DFT results

rev-vdW-DF2 run on I in place of one Cu atom in the top plane of the Cu(111) surface, I relaxes off the site finished: height of I above the clean surface's top atoms = 1.55 Å, displacement of I from the lattice site = 1.55 Å, distance from I to the nearest Cu = 2.97 Å, Bader charge of I = -0.28 e, largest displacement of a host atom = 0.04 Å
scalar-relativistic CCSD(T) run on pair of neutral B and Co atoms in vacuum, lowest electronic state found, spin-unrestricted (remark: unlike r2SCAN's) finished: net number of unpaired spins (0.2 Å apart) = 0.00, net number of unpaired spins (0.4 Å apart) = 0.00, net number of unpaired spins (0.45 Å apart) = 0.00, net number of unpaired spins (0.5 Å apart) = 0.00, net number of unpaired spins (0.6 Å apart) = 0.00, net number of unpaired spins (1.3 Å apart) = 0.00
r2SCAN + transition-state theory with r2SCAN vibrations run on Al adatom on Al-terminated θ-CuAl2(110), top atoms shifted to the lowest form found in the cut's own cell (remark: this method missed its lab check on pure metals' adatoms) finished: log10 of the defect's own diffusion coefficient in cm²/s at 300 °C (along [1-11]) = -8.8, log10 of the surface mass-transport diffusivity δD in cm³/s at 100 °C (along [1-11], stoichiometric crystal) = -24.9, log10 of the surface mass-transport diffusivity δD in cm³/s at 300 °C (along [1-11], stoichiometric crystal) = -20.2, log10 of the surface mass-transport diffusivity δD in cm³/s at 400 °C (along [1-11], stoichiometric crystal) = -18.8
r2SCAN+rVV10 run on dimer-reconstructed Si(100)-(2×1) surface with each dimer atom capped by one H, etch step (*Si)2SiF2 + HF(g) → (*Si)SiF3 + *SiH (HF breaking the Si-Si back bond; once the site has reacted with 1 HF), 1.18 nm² cell (remark: not checked against measurements) finished: adsorption energy before reaction (negative if bound) = -0.30 eV, reaction energy (from the separated reactants to the product) = -1.29 eV
rev-vdW-DF2 run on CHCCHCC* → CCHCC* + CH* on Ru(0001) (remark: this method missed its lab check) finished: activation barrier from the adsorbed reactant = 1.22 eV
r2SCAN meta-GGA run on amorphous InGaZnO4 (cooled at 3 K/ps), O atom (bonded to 1 Ga and 3 Zn; 3.06 Å from the defect) at an O vacancy (charge 0; the missing O was bonded to 2 In and 1 Zn; nearest metals Zn at 1.6 Å, In at 1.9 Å, In at 1.9 Å, Ga at 3.3 Å and Zn at 3.6 Å) (remark: such values missed their lab check; a learned potential made the glass) finished: quadrupole coupling C_Q of ¹⁷O = -2.82 MHz, field-gradient asymmetry η = 0.78
CCSD(T)//ωB97X-D3(BJ) run on the gas-phase dissociation AlCl2(OSiH3) → AlCl2 + SiH3O (remark: not checked against measurements) finished: bond dissociation energy at 0 K = 5.81 eV
r2SCAN-D4/SMD//B3LYP-D4 run on reaction of the OH⁻ anion with SiF3–OSi(OSiH3)3 (model compound for SiO2) that cleaves the Si–O linkage in water, 3 further explicit waters, etchant at 1 mol/L, associative path (remark: this method missed its lab check) finished: Gibbs energy of the reactant complex relative to the separated reactants (25 °C) = 27.0 kJ/mol, Gibbs energy of the first intermediate relative to the separated reactants (adduct, 25 °C) = -85.4 kJ/mol, Gibbs energy of the second transition state relative to the separated reactants (Si-O forms, 25 °C) = -54.2 kJ/mol, Gibbs energy of the second intermediate relative to the separated reactants (adduct, 25 °C) = -62.6 kJ/mol, Gibbs energy of the third transition state relative to the separated reactants (Si-O breaks and 3 H transfers, 25 °C) = -28.8 kJ/mol, Gibbs energy of the product complex relative to the separated reactants (25 °C) = -72.4 kJ/mol
ωB97M-V//ωB97X-D3(BJ) run on the gas-phase dissociation SiH2(NCO)⁺ → SiH2⁺ + NCO (remark: not checked against measurements) finished: dissociation energy at 0 K = 5.47 eV
ωB97M-V/SMD//B3LYP-D4 run on second transition state in the aqueous oxidation of the Si-Si bond of SiHF2-SiH3 (a cluster model of silicon) by peracetic acid, 3 further explicit waters, etchant at 1 mol/L, multistep oxidation; at this point: 2 Si-O bonds form, Si-Si breaks and O-O breaks finished: Si-Si Wiberg bond order (bond to the leaving group) = 0.70, intrinsic atomic orbital charge on the central Si = 1.43 e, intrinsic atomic orbital charge on the leaving Si = 0.34 e, Si-O Wiberg bond order (forming bond) = 0.06
HSE06 hybrid DFT run on 2H-MoS2, cobalt incorporated on the molybdenum sublattice (Co_Mo) (remark: this method missed its lab check) finished: highest stable charge = 0.00 e, lowest stable charge = -2 e
scalar-relativistic r2SCAN run on pair of neutral N and Cl atoms in vacuum, lowest electronic state found, the interaction energy over the bare nuclei's repulsion (remark: not checked against measurements) finished: screening function (0.8 Å apart) = 0.0319, screening function (0.9 Å apart) = 0.0192, screening function (1 Å apart) = 0.0107, screening function (1.1 Å apart) = 0.00514, screening function (1.2 Å apart) = 0.00164, screening function (1.3 Å apart) = -0.000536
RPBE//r2SCAN+rVV10 run on rearranged form of bare C54-TiSi2(001), after adsorbing 15.3 H per nm², reaction 1/2 H2(g) → H(surface), 1.57 nm² cell (remark: not checked against measurements; a rebuilt layer, which a real surface needn't reach) finished: mean reaction energy (from zero up to this coverage) = 0.01 eV, mean reaction energy (from 11.5 per nm² up to this coverage) = 0.07 eV
transition-state theory on ωB97M-V//r2SCAN+rVV10 run on amorphous SiO2 with 4.1 OH per nm², reaction O-H* + Hf(OiPr)4 → O-Hf(OiPr)3* + iPrOH (Hf(OiPr)4 = tetraisopropoxohafnium) at a full inhibitor layer of (dimethylamino)trimethylsilane (bound by SiMe3(NMe2) + H* → SiC3H9* + C2H7N; 2.8 per nm²), less one molecule per cell,, 1.45 nm² cell, gas at 10 Pa (remark: not checked against measurements; crowded by its periodic images; from a constrained structure, not a true saddle; one patch of a glass that a learned potential made; the slab has a lower form; with estimated vibrations) finished: log10 of the net rate per site in s⁻¹, ignoring competing reactions (150 °C) = 4.1, log10 of the net rate per site in s⁻¹, ignoring competing reactions (250 °C) = 3.1, log10 of the net rate per site in s⁻¹, ignoring competing reactions (350 °C) = 1.9
ωB97X-D3(BJ) run on gas-phase reaction HN(CH3)2 + cyclo[OSiH2OSiH2OSiH2OSiH2] → CH3N(CH3)SiH2OSiH2OSiH2OSiH2OH, second reactant: a molecular model of a siloxane ring of four Si; surface modeled: silica finished: H-N distance (broken bond, in the product) = 1.86 Å, H-N Mayer bond order (broken bond, in the product) = 0.07, H-O distance (new bond in the product) = 0.98 Å, H-O Mayer bond order (new bond in the product) = 0.88, Si-N distance (new bond in the product) = 1.73 Å, Si-N Mayer bond order (new bond in the product) = 1.03
PBEsol on r2SCAN+rVV10 geometries run on vacuum-separated HfO2 (112) slab containing 8 cation planes and constructed from the tetragonal structure (space group P42/nmc), indexed on a 3.6 × 3.6 × 5.2 Å cell, 2×1 cell, bare (remark: not checked against measurements) finished: energy of the crystal that it was cut from relative to the bulk monoclinic (P21/c) phase = 134.8 meV per cation
ωB97X-D3(BJ) run on gaseous BH(OMe), name: hydrido(methoxo)boron finished: zero-point energy = 1.440 eV, lowest harmonic wavenumber = 125 cm-1, highest harmonic wavenumber = 3161 cm-1
r2SCAN+rVV10 run on a 6-atom Ta cluster on bare tetragonal W2N(001), of the β-Mo2N type, lowest form found, unreacted with the surface (remark: this method missed its lab check; a larger cell may hold a lower, longer shape; rests on an intact structure that is metastable against reacting with the surface; the slab's magnetism may be an artefact; the surface is metastable, as it has a lower form) finished: binding energy per atom against isolated adatoms (positive if bound) = 0.86 eV, energy to detach one atom as an isolated adatom = 0.98 eV, energy per atom relative to the bulk metal = 0.72 eV, binding energy per atom against free atoms (positive if bound) = 7.58 eV, energy to split into adsorbed clusters of 4 and 2 atoms = 1.46 eV, energy to split into adsorbed clusters of 3 and 3 atoms = 1.82 eV
r2SCAN meta-GGA run on polar orthorhombic (Pca21) ZrO2 with Te on 6.25% of the cation sites, stress-free, one quasi-random Zr30Te2O64 cell, single domain, axis 1 the long one and 3 along the polarization as counted from fluorite (remark: not checked against measurements) finished: elastic constant C44 = 85 GPa, elastic constant C55 = 83 GPa, elastic constant C66 = 112 GPa
PBEsol + Boltzmann transport with electron-phonon scattering run on Al (space group Fm-3m) (remark: the same calculation in r2SCAN missed its lab check on Hall coefficients for a constant mean free path) finished: ordinary weak-field Hall coefficient at 295 K (negative if electron-like) = -0.274 ×10⁻¹⁰ m³/C, phonon-limited Hall mobility at 295 K = 12 cm²/(V s)
harmonic transition-state theory on rev-vdW-DF2 run on SiCl2(CH3)2* → SiCl2CH3* + CH3* on W(110) (remark: this method missed its lab check on barriers; a lower path, on which other bonds change too, may exist) finished: log10 of the forward rate constant in s⁻¹ (200 °C) = 4.4, log10 of the forward rate constant in s⁻¹ (300 °C) = 5.7, log10 of the forward rate constant in s⁻¹ (400 °C) = 6.6, log10 of the backward rate constant in s⁻¹ (300 °C, per site at unit coverages) = -7.9, log10 of the reaction probability per collision from the gas (300 °C) = -5.0
DFT (PBEsol) run on ZrNi4Zn (space group F-43m), r2SCAN structure finished: product ρλ of resistivity and mean free path (constant mean free path) = 17.0 ×10⁻¹⁶ Ω m²
ωB97M-V//ωB97X-D3(BJ) run on gaseous Co(iPr-amd), name: (N,N'-diisopropylacetamidinato)cobalt (remark: not checked against measurements; a ground state's spin is unsure) finished: adiabatic electron affinity = 0.41 eV, anion vertical detachment energy = 0.53 eV
RPBE//r2SCAN+rVV10 run on bulk In2O3 (space group Ia-3), etch reaction 1/2 In2O3(s) + 3 CH3SH(g) → In(SCH3)3(g) + 1.5 H2O(g) (remark: only r2SCAN+rVV10 has a lab check's verdict) finished: overall reaction energy per atom removed = -0.32 eV